First-principles data

intermediate along the protonolysis pathway MoO(NH2)3Cl(g) + NH3(g) → MoO(NH2)4(g) + HCl(g), singlet, whose only reacting bonds are the old H-N and the new Mo-N, off the path
functional: ωB97X-D3(BJ)
H-Cl distance (bond that the reaction forms): 2.02 Å
H-Cl Mayer bond order (bond that the reaction forms): 0.26

transition state for the gas-phase protolysis reaction BCl3 + PH3 → BCl2PH2 + HCl, singlet reaction channel
functional: ωB97X-D3(BJ)
H-Cl distance (forming bond): 1.54 Å
H-Cl Mayer bond order (forming bond): 0.49